Computed values

crystal  symmetry  case  theory  result
DyPS4  I41/acd  Ni on Dy's site, site 8a at 0 0.25 0.38, in the growth that favours it most  r2SCAN with HSE06 band edges  formation energy (charge +3, Fermi level at VBM) 1.05 eV; formation energy (charge +2, Fermi level at VBM) 0.79 eV; formation energy (charge +1, Fermi level at VBM) 1.13 eV; formation energy (charge 0, Fermi level at VBM) 1.59 eV; formation energy (charge -1, Fermi level at VBM) 2.78 eV; formation energy (charge -2, Fermi level at VBM) 4.98 eV
La$_2$PdAu$_3$Ge$_4$(112)  P4mm  Au-terminated, with Ge beneath  r2SCAN  work function Φ 4.01 eV